Cs₂MnCl₅Br (No. 107) | HSE06 hybrid DFT | formation energy -1.5 eV per atom
Mg6In2C (P4/mmm) | HSE06 hybrid DFT | formation energy 0.0 eV per atom
Sc₇InN₈ (No. 139) | DFT (PBEsol) | formation energy -1.8 eV per atom
V₄N (No. 65) | HSE06 hybrid DFT (remark: doubtful: it includes the strain energy of another functional's geometry) | formation energy -0.7 eV per atom
KICl2 (R-3m) | DFT-LDA | formation energy -1.3 eV per atom
Sr2N2H (C2/c) | DFT (PBEsol) | formation energy -0.6 eV per atom
Ti₂TaNbN₄ (No. 139) | DFT (PBEsol) | formation energy -1.5 eV per atom
NiGa2O4 (P-3m1) | rVV10 | formation energy -1.6 eV per atom
Ge₂W (No. 139) | HSE06 hybrid DFT | formation energy 0.1 eV per atom
Hf3Zr (P-6m2) | r2SCAN-L | formation energy 0.0 eV per atom
KInC₂O₆ (No. 148) | DFT-LDA | formation energy -1.8 eV per atom
MgZn₃Se₂STe (No. 6) | r2SCAN+D3(BJ) (remark: doubtful: it includes the strain energy of another functional's geometry) | formation energy -0.9 eV per atom
Mn₂P (No. 129) | SevenNet-l3i5 (machine-learned potential) (remark: not the ground state) | formation energy -0.5 eV per atom
Sc₃Zn₂Cd (No. 123) | vdW-DF2 (remark: doubtful: it includes the strain energy of another functional's geometry) | formation energy -0.3 eV per atom
SrCaO2 (P4/nmm), 4 + 4 superlattice | DFT (PBEsol) | formation energy -2.9 eV per atom
RuTiAl (No. 107) | TM | formation energy -0.6 eV per atom
GaAlBP3 (P3m1) | r2SCAN meta-GGA | formation energy -0.3 eV per atom
CaHfSi₂O₇ (No. 5) | DFT (PBEsol) | formation energy -3.2 eV per atom
HfTa₂Ge₂Si₄ (No. 21) | MACE-MPA-0 (machine-learned potential) | formation energy -0.4 eV per atom
TiV₆Ga (No. 38) | r2SCAN+SOC | formation energy -0.1 eV per atom
ZrAgGa (C2/m) | BEEF-vdW | formation energy -0.3 eV per atom
BSCl (No. 11) | r2SCAN+rVV10 (remark: doubtful: it includes the strain energy of another functional's geometry) | formation energy -0.8 eV per atom
MgSc₂Hf (No. 123) | MACE-MPA-0 (machine-learned potential) | formation energy 0.0 eV per atom
Ti₃Ru₂PtFe₃Al₃ (No. 44) | HSE06 hybrid DFT | formation energy -0.6 eV per atom